DFT results

At the r²SCAN level, tetragonal RuPtNi2 in P4/mmm shows a density of states within about 0.2 eV of the Fermi level of 0.954 states/eV per atom. According to HSE, the (100) surface plane of tetragonal Ba2CuN2 in I4/mmm (4.0 Å film) has a density of states within about 0.2 eV of the Fermi level of 0.274 states/eV per atom. According to r²SCAN+SOC, the (10-10) surface of Hf6In2N in P-3m1 (10.8 Å film) has a density of states within about 0.2 eV of the Fermi level of 0.969 states/eV per atom. According to HSE, Hf5RuRh4 in P4/mmm has a density of states within about 0.2 eV of the Fermi level of 0.508 states/eV per atom. At the r²SCAN level, the (110) surface plane of tetragonal Pb2CdSnTe4 in P4mm (15.8 Å film) shows a density of states within about 0.2 eV of the Fermi level of 0.040 states/eV per atom. At the vdW-DF2 level, an ultrathin sheet of rhombohedral TaSe2 in R-3m (2 layers) shows a density of states within about 0.2 eV of the Fermi level of 0.701 states/eV per atom. At the r²SCAN level, a (100) surface slab of Ti7Nb3 (about 13 Å thick (on the ordered crystal's own axes)) shows a density of states within about 0.2 eV of the Fermi level of 1.447 states/eV per atom. At the HSE level, the (110) surface plane of cubic Sr2PdAg in Fm-3m (10.6 Å film) shows a density of states within about 0.2 eV of the Fermi level of 0.408 states/eV per atom. At the r²SCAN+D3(BJ) level, the (11-20) surface plane of hexagonal V2AlN in P6_3/mmc (7.1 Å film) shows a density of states within about 0.2 eV of the Fermi level of 0.723 states/eV per atom. At the HSE level, hexagonal MoRu4Co in P-6m2 shows a density of states within about 0.2 eV of the Fermi level of 0.746 states/eV per atom, a spin polarisation near the Fermi level of -11.38 % and a largest spin moment on one atom of 2.174 μB. According to HSE06+D3(BJ), monoclinic AsP in P2_1/m has a density of states within about 0.2 eV of the Fermi level of 0.046 states/eV per atom. At the GGA-PBEsol level, the (101) surface plane of tetragonal CaLa2Pt2 in P4/mbm (14.4 Å film) shows a density of states within about 0.2 eV of the Fermi level of 0.889 states/eV per atom.